Computed values

Within PBEsol, the band of the symmetric stretch of H bonded to two B (the lower in wavenumber of 2 such; one mode per cell) at the reacting site after the step Si-H* + B2H6 → Si-B2H5* + H2 on H-terminated Si(100)-(2×1) (one H per dimer atom) (1.2 nm² cell) (remark: not checked against measurements; the product may have lower forms) is found to have an infrared intensity (per cell, field normal to the surface) of 0.0 km/mol.